crystal  symmetry  case  method  remark  result
Ag2CdTe4V  I-42m, tetragonal  -1% axial strain in the [001] direction  r²SCAN  -  average Poisson strain 0.416 %
NaZnSb  P63/mmc  -  GGA-PBEsol  doubtful: two programs disagree under PBEsol  mean clamped-ion dielectric constant 14.23; directionally averaged long-wavelength refractive index 3.772
SrPtGa2  R-3m  -  GGA-PBEsol  -  Debye temperature from elastic constants 231.6 K
PZr  R3m, rhombohedral  -  HSE  -  density of states N(E) averaged over approximately EF ± 0.2 eV 0.165 states/eV per atom; mean magnitude of the group velocity on the Fermi surface 3.599 10⁵ m/s
Pt2SrTi2  I4/mmm, tetragonal  -  MS2  doubtful: it includes the strain energy of another functional's geometry  formation energy per atom -0.68 eV/atom
GePd4  Cmmm, orthorhombic  -  r²SCAN  -  lowest zone-centre optic mode frequency (negative when imaginary) 99.36 cm^-1
HgGa4Bi4Te  R3m  on the lattice of HgGa4Sb4Te  HSE  -  density of states N(E) averaged over approximately EF ± 0.2 eV 0.023 states/eV per atom
Br2CaH4O2  C2/m, monoclinic  -  HSE  -  volume per atom 19.6 A^3/atom
AgCs2Sb  Cmcm, orthorhombic  -  Hartree-Fock  -  Debye temperature from elastic constants 95.31 K
Fr2K6SeTe3  Fmm2, orthorhombic  -  r²SCAN  -  formation energy per atom -1.19 eV/atom
GeZr2  I4/mcm, tetragonal  -  DFT-LDA  -  volume per atom 18.9 A^3/atom
Si5Sn  C2/m, monoclinic  -  r²SCAN  -  electron effective mass 0.27 m_e